a shorted capacitor of polar (Pca21) Hf0.5Zr0.5O2 (111) between Ir(111) electrodes, 6 cation planes thick, ordered alloy, fcc Ir strained to fit the film, abrupt single-domain model, polarization counted from cubic fluorite, with 1/2 N added for each outermost cation at its top interface, polarized away from the top interface
functional: PBEsol on r2SCAN+rVV10 geometries
remark: not checked against measurements
shift of the top interface's electron barrier from the stoichiometric interface's: 0.63 eV

short-circuited W(110)/Pca2_1-Hf₀.₅Zr₀.₅O₂(001)/W(110) heterostructure, film: ordered alloy of 8 cation planes, electrodes: bcc W strained to the film, interfaces: abrupt, single domain, P reference: cubic fluorite, added O at top interface: 1/6 per outermost cation, P direction: toward top interface
functional: r2SCAN+rVV10
remark: not checked against measurements
shift of the top interface's electron barrier from the stoichiometric interface's: -0.05 eV

wurtzite Al₀.₆₇Sc₀.₃₃N(0001) film sandwiched between two Mo(110) electrodes under short-circuit boundary conditions, 8 cation planes thick, ordered alloy with zigzag chains of the rarer cation, bcc Mo strained to fit the film, abrupt single-domain model, with 1/3 N removed and 1/3 O added for each outermost cation at its top interface, polarized away from the top interface
functional: LDA on r2SCAN+rVV10 geometries
remark: not checked against measurements
shift of the top interface's electron barrier from the stoichiometric interface's: 0.00 eV

short-circuited Ru(0001)/Pca2_1-ZrO₂(111)/Ru(0001) heterostructure, 6 cation planes thick, hcp Ru strained to fit the film, abrupt single-domain model, polarization counted from cubic fluorite, with 1 O added for each outermost cation at its top interface, polarized toward the top interface
functional: PBEsol on r2SCAN+rVV10 geometries
remark: not checked against measurements
shift of the top interface's electron barrier from the stoichiometric interface's: 0.24 eV